| formula | space group | system | functional | result |
|---|---|---|---|---|
| Zn4PSeSCl | #7 | - | derived from HSE06, and from the study of doping limits (r2SCAN, against HSE06's band edges) | doping-limit window width 0.50 eV |
| CuMo2SbO8 | #15 | - | DFT-r2SCAN | density ρ 5.73 g cm⁻³; formation energy with respect to competing phases 4 meV/atom; cohesive energy Ec 5.13 eV per atom |
| CsTi3Sn2Sb3 | #191 | (0001)-oriented surface | r2SCAN+rVV10 | workfunction 2.87 eV |
| CaZnOS | P63mc | (21-30) surface | DFT-r2SCAN | E_surf 0.79 J/m² |
| GaSiAsO6 | #149 | neutral vacant oxygen site (Va(O)) | DFT-r2SCAN | total magnetic moment difference (cell with one vacancy minus perfect cell) 0.00 Bohr magnetons |
| Mg3Zn5Pt4O16 | P2/m | (101) surface | DFT-r2SCAN | E_surf 1.35 J/m² |
| RhPdAl2 | #166 | (01-15)-oriented surface | DFT-r2SCAN | workfunction 4.65 eV |
| CsTa25Te6Se4 | #75 | - | r2SCAN+rVV10 | atomic volume 23.6 Å^3/atom |